Computed values

Q: What does r²SCAN give for RhNiAl2 (Fm-3m)?
A: The DOS near EF (about ±0.2 eV) is 0.597 states/eV per atom, the average vF is 4.979 10⁵ m/s, the Drude plasma energy ħω_p averaged over directions is 6.546 eV, the ρ0λ averaged over transport directions is 7.468 10⁻¹⁶ Ω m² and the energy relative to the P4/mmm phase is 35.13 meV per atom.

Task: estimate the MS0 result for trigonal Zn2Ni2NbTi (P-3m1).
Answer: DOS near EF (about ±0.2 eV) 0.414 states/eV per atom